DFT results

Compound & Case & Functional & Remark & Result \\
\hline
hexagonal GaN & Cu interstitial ($\mathrm{Cu_{i}}$) & r2SCAN & - & r$_{min}$(Cu–N), charge state q = +1 1.99 Å \\
amorphous ternary oxide containing gallium and zinc in a mole ratio of 1 to 2 & O atom (neighbours Ga at 1.95 Å (which has 4 O), Ga at 1.96 Å (3 O), Zn at 1.97 Å (4 O), Zn at 2.15 Å (4 O); 1.69 Å from the defect) at an O vacancy holding one H (charge 0; as H on metal; the missing O was bonded to 3 Ga; nearest metals Ga at 1.7 Å, Ga at 1.9 Å, Ga at 2.1 Å, Zn at 2.6 Å and Zn at 3.4 Å) & HSE06 on r2SCAN geometries & a learned potential made the glass; it may ionize in a larger cell; this form is never the stable one in HSE06 & s-projected atomic spin population (PAW sphere) 0.009 electrons; on-site p spin magnetisation within the PAW radius 0.048 electrons \\
Li–Y pair (neutral atoms, isolated) & lowest-lying state found, taken as positive with the positive pole at Y & scalar-relativistic r2SCAN & - & dipole moment μ at an interatomic distance of 1.4 Å 1.81 D; dipole moment μ at an interatomic distance of 1.5 Å 1.30 D; dipole moment μ at an interatomic distance of 1.6 Å 0.80 D; dipole moment μ at an interatomic distance of 1.8 Å -0.04 D; dipole moment μ at an interatomic distance of 2 Å -0.52 D; dipole moment μ at an interatomic distance of 2.2 Å -0.80 D \\
atomic H coadsorbed with 6.9 preadsorbed Cl atoms per nm² on Ru(0001) & in-plane cell area 1.02 nm² & rev-vdW-DF2 & - & shortest interfacial H–Ru bond, adsorbate H to surface Ru 1.84 Å \\
gas-phase reaction Co(CO)2(NO)(SMe2) → Co(CO)(NO)(SMe2) + CO & - & ωB97M(2)//PBE0-D3(BJ) & this method missed its lab check; the functionals disagree widely & BDE at 298 K 210.8 kJ mol⁻¹ \\
gas-phase protolysis Mo(N(CH3)2)4 + CH3OH → Mo(N(CH3)2)3(CH3O) + HN(CH3)2 & - & transition-state theory with Eckart tunneling on PW6B95-D3(BJ)//ωB97X-D3(BJ) & the same calculation in ωB97M-V missed its lab check on rates & log10 of the high-pressure-limit rate constant (cm³ molecule⁻¹ s⁻¹) at 100 °C -17.0; log10 of the high-pressure-limit rate constant (cm³ molecule⁻¹ s⁻¹) at 200 °C -16.5; log10 of the high-pressure-limit rate constant (cm³ molecule⁻¹ s⁻¹) at 300 °C -16.0; log10 of the high-pressure-limit rate constant (cm³ molecule⁻¹ s⁻¹) at 400 °C -15.7 \\
splitting of chemisorbed MoOBr$_3$ into adsorbed MoBr$_3$ and an oxygen adatom on Si-terminated MoSi$_2$(112) with the tetragonal structure & - & harmonic transition-state theory on optB88-vdW//rev-vdW-DF2 & the same calculation in rev-vdW-DF2 missed its lab check on barriers; the saddle has no imaginary mode on a rigid slab; the saddle is mainly another motion than the bond's breaking; further bonds break past the saddle & log10 of the forward rate coefficient in s⁻¹ at 200 °C 10.9; log10 of the forward rate coefficient in s⁻¹ at 300 °C 11.2; log10 of the forward rate coefficient in s⁻¹ at 400 °C 11.4; common logarithm of the rate constant of the back reaction in s⁻¹ per site, at 300 °C and unit coverages 4.5 \\
reaction SiH$_2$(OH)$_2$(g) + e⁻ → SiH$_2$(OH)(g) + OH⁺(g) + 2e⁻ & - & ωB97M-V//ωB97X-D3(BJ) & not checked against measurements & thermochemical threshold at 0 K 18.60 eV \\
a-InGaZnO$_4$ at a low density of 5.24 g/cm³ & In atom (with a share of the trapped electrons; neighbours O at 2.14, 2.18, 2.22 and 2.47 Å; nearest metal In at 2.93 Å; 1.75 Å from the defect) at an O vacancy (charge 0; the missing O was bonded to 2 In and 1 Zn; nearest metals In at 1.6 Å, In at 1.7 Å, Zn at 2.2 Å, Ga at 3.2 Å and Zn at 3.3 Å) & r2SCAN & a learned potential made the glass & n$_s$(defect) − n$_s$(no defect) within the same atom's sphere 0.08 \\
reaction 3 Rh(acac)(CO)2(g) + 4 SiH3CH3(g) → Rh3Si4(s) + 3 CH3CCH(g) + 3 CH2CO(g) + 9 CO(g) + 12 H2(g) + CH3(g) & acac: acetylacetonate & r2SCAN+rVV10//rev-vdW-DF2 & this method missed its lab check, putting depositions too far uphill & reaction energy (electronic) 18.92 eV; thermodynamic driving force as ΔG of reaction at 200 °C, each gas at 1 bar 2.70 eV; thermodynamic driving force as ΔG of reaction at 300 °C, each gas at 1 bar -0.15 eV; thermodynamic driving force as ΔG of reaction at 400 °C, each gas at 1 bar -3.01 eV \\
one fluorine atom introduced into the amorphous Mo$_2$C structure & averaged over structural models, ZPE neglected & RPBE on rescaled r2SCAN geometries & not checked against measurements; a most stable site has a host atom moved to another place, and a lower one may have been missed; an unconverged hop may be higher; a site's energy may be too low, if the glass itself settled; for H in metallic glasses such barriers are mostly above the measured ones; a learned potential made the glass & diffusion energy barrier 2.08 eV \\
gaseous Mo(NH2)⁻ & quintet, anion of: amidomolybdenum & ωB97X-D3(BJ) & - & ZPE 0.628 eV \\